Relaxed structures from a DFT study of Co(Me-amd)2 adsorbed on Co/Si-terminated CoSi(100) precovered with 10.2 H per nm²

They can include metastable forms and reference structures, such as a clean host or a free molecule. Learned potentials proposed many of the starting structures, and made any amorphous part.

A slab (C8Co65H34N4Si64, net moment 1.2 μB), relaxed in rev-vdW-DF2 with the first 64 atoms held:
175
Lattice="12.4992 0 0 0 12.4992 0 0 0 25" pbc="T T F"
Co 0 2.219 6
Co 6.25 2.219 6
Co 3.125 5.344 6
Co 9.374 5.344 6
Co 0 8.469 6
Co 6.25 8.469 6
Co 3.125 11.594 6
Co 9.374 11.594 6
Si 0.983 0 6.055
Si 7.232 0 6.055
Si 4.107 3.125 6.055
Si 10.357 3.125 6.055
Si 0.983 6.25 6.055
Si 7.232 6.25 6.055
Si 4.107 9.374 6.055
Si 10.357 9.374 6.055
Si 4.687 0.58 6.874
Si 10.937 0.58 6.874
Co 2.468 1.562 6.929
Co 8.718 1.562 6.929
Si 1.562 3.704 6.874
Si 7.812 3.704 6.874
Co 5.593 4.687 6.929
Co 11.842 4.687 6.929
Si 4.687 6.829 6.874
Si 10.937 6.829 6.874
Co 2.468 7.812 6.929
Co 8.718 7.812 6.929
Si 1.562 9.954 6.874
Si 7.812 9.954 6.874
Co 5.593 10.937 6.929
Co 11.842 10.937 6.929
Co 4.687 2.468 8.21
Co 10.937 2.468 8.21
Co 1.562 5.593 8.21
Co 7.812 5.593 8.21
Co 4.687 8.718 8.21
Co 10.937 8.718 8.21
Co 1.562 11.842 8.21
Co 7.812 11.842 8.21
Si 0.58 1.562 8.264
Si 6.829 1.562 8.264
Si 3.704 4.687 8.264
Si 9.954 4.687 8.264
Si 0.58 7.812 8.264
Si 6.829 7.812 8.264
Si 3.704 10.937 8.264
Si 9.954 10.937 8.264
Co 5.344 0 9.139
Co 11.594 0 9.139
Si 3.125 0.983 9.084
Si 9.374 0.983 9.084
Co 2.219 3.125 9.139
Co 8.469 3.125 9.139
Si 0 4.107 9.084
Si 6.25 4.107 9.084
Co 5.344 6.25 9.139
Co 11.594 6.25 9.139
Si 3.125 7.232 9.084
Si 9.374 7.232 9.084
Co 2.219 9.374 9.139
Co 8.469 9.374 9.139
Si 0 10.357 9.084
Si 6.25 10.357 9.084
Co 6.252 2.227 10.421
Co 12.48 2.192 10.44
Co 3.108 5.336 10.431
Co 9.365 5.336 10.424
Co 0.004 8.452 10.423
Co 6.255 8.471 10.422
Co 3.144 11.591 10.408
Co 9.39 11.59 10.44
Si 7.237 0.003 10.483
Si 4.112 3.142 10.477
Si 10.36 3.117 10.488
Si 0.979 6.242 10.477
Si 7.231 6.272 10.497
Si 4.114 9.387 10.476
Si 10.365 9.361 10.469
Si 0.998 12.494 10.471
Si 4.692 0.586 11.269
Si 10.948 0.552 11.349
Co 2.495 1.546 11.332
Si 1.554 3.665 11.301
Si 7.802 3.696 11.293
Si 4.691 6.831 11.28
Si 10.929 6.793 11.298
Co 2.484 7.797 11.344
Si 1.583 9.927 11.284
Si 7.795 9.928 11.308
Co 5.589 10.931 11.325
Co 11.869 10.934 11.348
Co 8.752 1.556 11.367
Co 11.865 4.647 11.366
Co 5.608 4.705 11.361
Co 8.728 7.819 11.361
Co 4.74 2.507 12.634
Co 4.697 8.73 12.578
Co 11.001 8.684 12.628
Co 1.621 11.804 12.572
Co 7.76 11.778 12.596
Si 6.837 1.466 12.742
Co 10.952 2.438 12.709
Si 3.685 4.644 12.739
Si 9.932 4.621 12.723
Co 1.57 5.579 12.652
Co 7.848 5.598 12.651
Si 0.588 7.737 12.732
Si 9.974 10.848 12.661
Si 0.583 1.403 12.754
Si 6.808 7.869 12.842
Si 3.739 10.869 12.875
Si 3.243 0.883 13.449
Co 5.308 12.433 13.413
Co 2.133 2.974 13.499
Co 8.363 3.046 13.526
Si 0.06 4.006 13.538
Si 6.283 4.097 13.524
Co 11.505 6.121 13.501
Co 5.291 6.232 13.505
Si 3.195 7.141 13.491
Si 9.409 7.201 13.496
Co 2.161 9.256 13.52
Si 0.094 10.278 13.472
Si 9.364 0.966 13.553
Co 8.474 9.317 13.554
Si 6.26 10.33 13.651
Co 11.605 12.311 13.663
H 5.124 2.937 14.114
H 1.903 6.026 14.115
H 8.219 6.09 14.122
H 11.393 9.164 14.081
H 11.372 2.85 14.167
H 2.663 1.943 14.645
Co 9.223 11.536 14.615
H 8.754 2.133 14.733
H 1.334 3.469 14.722
H 7.532 3.531 14.725
H 11.895 5.046 14.676
H 5.52 5.142 14.658
H 10.622 6.599 14.682
H 5.38 7.057 14.741
H 2.507 8.187 14.659
H 1.474 9.833 14.747
H 5.283 0.219 14.896
H 4.074 10.133 15.447
H 1.485 12.277 15.358
N 8.47 9.684 15.494
N 6.159 9.991 15.481
N 11.931 0.096 15.594
H 10.481 9.098 15.651
C 0.801 0.224 16.089
H 1.102 1.278 16.223
C 7.282 9.763 16.156
C 4.882 10.082 16.188
N 9.708 12.412 16.21
C 9.6 9.172 16.296
H 7.648 0.068 16.524
C 10.963 0.288 16.491
H 9.381 8.167 16.695
H 4.712 9.185 16.804
H 4.826 10.987 16.815
C 8.583 0.348 17.033
H 0.942 12.196 17.048
H 9.86 9.853 17.122
H 8.554 1.445 17.162
C 7.213 9.561 17.646
H 11.992 1.73 17.729
C 11.288 0.894 17.836
H 7.012 8.498 17.866
H 8.584 12.375 18.032
H 8.15 9.829 18.139
H 6.403 10.15 18.09
H 10.391 1.261 18.344
H 11.766 0.149 18.494
